Simulation summary

compound & system & theory & remark & min. d(N–Ti), adsorbate N to surface Ti [Å] & min. d(N–O), adsorbate N to surface O [Å] \\
\hline
atomic N adsorbed on hydroxylated anatase TiO2(001), with 4.7 terminal OH per nm² & coverage 0.78 per nm² & r²SCAN+rVV10 & the real surface's reconstruction is left out; at best metastable, as a reacted form is lower in r2SCAN+rVV10; a bond of the surface opens & 1.95 & 1.28 \\